{"formula": "Au1 Cs2 Cu1 S2", "sg": "C2/m, #12", "case": "temperature: 300", "xc": "self-consistent phonons (a learned potential corrected by PBEsol, on DFT's structure as the potential relaxed it when warm)", "lowest static frequency in the superlattice at 300 K by SCPH in a potential corrected to PBEsol [cm⁻¹]": -12, "static frequency of the softest mode that doubles the cell at 300 K by SCPH in a potential corrected to PBEsol [cm⁻¹]": -12, "static frequency of the lowest optical mode at Γ at 300 K by SCPH in a potential corrected to PBEsol [cm⁻¹]": 31, "anharmonicity σ at 300 K by SCPH in a potential corrected to PBEsol": 0.32}
{"formula": "F6 K1 Sb1", "sg": "R3̄m, #166", "xc": "r²SCAN0", "net moment [μB per atom]": 0.0}